DFT results

crystal; theory; free energy of solute segregation to grain boundaries [eV]; minimum segregation energy [eV]; volume change per dissolved impurity atom [Å^3]
Os in Ni at 600 K; r2SCAN; -0.147; -0.289; 4.32